## TaSi₂C₃ in I4̄m2, no. 119
DFT-PBEsol results
energy of formation: 0.08 eV/atom

## Sr₂PtGe in Amm2, no. 38
DFT-HSE06 results
remark: doubtful: it includes the strain energy of another functional's geometry
energy of formation: -0.77 eV/atom

## ordered Ta₀.₇₅Nb₀.₂₅ in Cmcm, no. 63
DFT-HSE06 results
remark: doubtful: it includes the strain energy of another functional's geometry
energy of formation: 0.00 eV/atom

## CsPS₂ in R3̄m, no. 166
DFT-HSE06 results
energy of formation: -0.22 eV/atom

## GaAl3As2BiSb in Cm
DFT-PBEsol results
energy of formation: -0.16 eV/atom

## MgLaPtGe₂ in I4̄m2, no. 119
PET-OMat-S (machine-learned potential) results
energy of formation: -0.82 eV/atom

## Ba₂AuAs in Fm3̄m, no. 225
DFT-r2SCAN results
energy of formation: -1.15 eV/atom

## ordered In₀.₂Al₀.₈Sb₀.₆As₀.₄ in R3m, no. 160
WC results
remark: doubtful: it includes the strain energy of another functional's geometry
energy of formation: -0.21 eV/atom

## CaPdCu in Imma, no. 74
DFT-PBEsol results
energy of formation: -0.48 eV/atom

## MgCdTe2 in Pmn21
DFT (LDA) results
remark: doubtful: it includes the strain energy of another functional's geometry
energy of formation: -0.58 eV/atom

## HfScInAl in I4/mmm
vdW-DF3-opt2 results
energy of formation: -0.33 eV/atom

## Zn₃InAl in P6₃mc, no. 186
DFT-HSE06 results
remark: doubtful: it includes the strain energy of another functional's geometry
energy of formation: 0.11 eV/atom

## Si3Sb4 in Fd-3m
DFT (LDA) results
energy of formation: 0.38 eV/atom

## BaAgO₂ in Cmcm, no. 63
DFT-r2SCAN results
energy of formation: -1.44 eV/atom

## Pd₄CuAl₃ in P4/mmm, no. 123
DFT-HSE06 results
remark: doubtful: it includes the strain energy of another functional's geometry
energy of formation: -0.90 eV/atom

## Na₃Ag₂AuF₆ in C2/m, no. 12
DFT-HSE06 results
energy of formation: -1.91 eV/atom

## layered antiperovskite Li₇O₂Br₃
DFT-r2SCAN results
energy of formation: -1.93 eV/atom

## YHfN₂ in R3̄m, no. 166
RPA@r2SCAN results
energy of formation: -1.90 eV/atom

## SnPbSi₂O₈ in P2/m, no. 10
r2SCAN+rVV10 results
energy of formation: -2.05 eV/atom

## Ta₂Se₅ in Cmmm, no. 65
DFT-HSE06 results
energy of formation: -0.43 eV/atom

## CaLaAuNi in Amm2, no. 38
DFT-PBEsol results
energy of formation: -0.47 eV/atom

## CoFeSb in P4/nmm
r2SCAN-L results
remark: doubtful: it includes the strain energy of another functional's geometry
energy of formation: 0.03 eV/atom

## Ag₅Sn₂ in P4/mmm, no. 123
DFT-PBEsol results
energy of formation: 0.04 eV/atom

## ordered Hf₀.₅Zr₀.₅Se₁.₇₅Te₀.₂₅ in Pm, no. 6
r2SCAN+D3(BJ) results
energy of formation: -1.49 eV/atom